r2SCAN run on ScCr₄C₄ (space group I4/m), -0.5% uniaxial strain along [110] finished: lattice parameter c = 3.073 angstrom, mass density = 5.418 g/cm³, nearest-neighbor distance averaged over all atoms = 1.956 angstrom, shortest C–X distance (X in the first shell) = 1.885 angstrom, maximum distance from C to its first-shell neighbors = 1.950 angstrom, average lateral strain = 0.195 %
HSE06 run on YRu2Cd3 (space group P6/mmm), at 20 GPa finished: cell volume per atom = 17 Å³/atom
PBEsol run on UFe₄C₄ (space group I4/m) finished: mass density = 9.633 g/cm³, nearest-neighbor distance averaged over all atoms = 1.927 angstrom, unit cell dimension a = 7.608 angstrom, lattice parameter c = 3.035 angstrom, average distance from the Fe site to its 4 nearest neighbors = 1.887 angstrom
HISS run on C₅H₅BrClN (space group Pca2₁), at 0.5 GPa (remark: doubtful) finished: directional harmonic mean hole mass ⟨1/mh*⟩⁻¹ = 3.698 mₑ